Calculated properties

HSE06 hybrid DFT gives AuSe$_{3}$SrY (No. 63) a theoretical smallest direct gap of 2.042 eV.